Calculated properties

compound	symmetry	case	theory	result
Ag3CuAl2	P4mm, #99	(110) surface, 6.4 Å film	LDA	density of states N(E) averaged over approximately EF ± 0.2 eV 0.340 states/eV per atom
Ti3Co2Ga3	P-62m	(10-10) surface, 17.1 Å film	r2SCAN+rVV10	density of states N(E) averaged over approximately EF ± 0.2 eV 0.636 states/eV per atom
VTlF2	R-3m, #166	(11-20) surface, 6.5 Å film	r2SCAN+D3(BJ)-ATM	density of states N(E) averaged over approximately EF ± 0.2 eV 0.257 states/eV per atom; spin polarization near the Fermi level 6.85 %; largest atomic spin magnetic moment 2.388 Bohr magnetons
SrRuPF	P4/nmm	(100) surface, 6.0 Å film	HSE06	density of states N(E) averaged over approximately EF ± 0.2 eV 0.196 states/eV per atom
Mg2Y3Au3Zn	Amm2, #38	(010) surface, 19.5 Å film	BEEF-vdW	density of states N(E) averaged over approximately EF ± 0.2 eV 0.838 states/eV per atom
PtCu2	P-3m1, #164	-	rVV10	density of states N(E) averaged over approximately EF ± 0.2 eV 0.370 states/eV per atom
CdSn4Se5	I4/mmm, #139	-	PBEsol	density of states N(E) averaged over approximately EF ± 0.2 eV 0.083 states/eV per atom; G_VRH 27.16 GPa; modulus of elasticity (Hill average) 69.96 GPa; c11 89.48 GPa; c12 56.80 GPa; c13 16.48 GPa
YZrSe3	P21/m	-	r2SCAN	density of states N(E) averaged over approximately EF ± 0.2 eV 0.579 states/eV per atom
Ta2VFe	P4/mmm	(110) surface, 4.3 Å film	MGGAC	density of states N(E) averaged over approximately EF ± 0.2 eV 0.714 states/eV per atom; spin polarization near the Fermi level -34.14 %; largest atomic spin magnetic moment 1.736 Bohr magnetons
Rh5AgIn4	P4/mmm, #123	(101) surface, 9.4 Å film	r2SCAN	density of states N(E) averaged over approximately EF ± 0.2 eV 0.558 states/eV per atom
Ti2Nb3N5	I4/mmm	-	r2SCAN	density of states N(E) averaged over approximately EF ± 0.2 eV 0.421 states/eV per atom
Hf2Si	P-62m	(10-10) surface, 18.8 Å film	WC	density of states N(E) averaged over approximately EF ± 0.2 eV 0.686 states/eV per atom